## Y2NO (R-3m)
MS2 results
V/N: 14.1 Å3/atom

## ordered Mg0.125Zn0.875O (P3m1, no. 156), +3% biaxial strain in the (0001) plane
rigid-ion Morse (force field) results
V/N: 11.7 Å3/atom